Calculated properties

With DFT-r2SCAN, we obtain for Y3ThP4 (space group Cmmm) a maximum ρλ over the transport axes of 27.7 ×10⁻¹⁶ Ω m².